diffusion of the pair of substitutional Ru and a vacancy on Si sites along the (112)[1-10] symmetric tilt grain boundary in C11b WSi2 | r2SCAN meta-GGA (remark: not checked against measurements) | ΔE_seg (reference: same defect in bulk WSi2, negative = segregation favored) -2.63 eV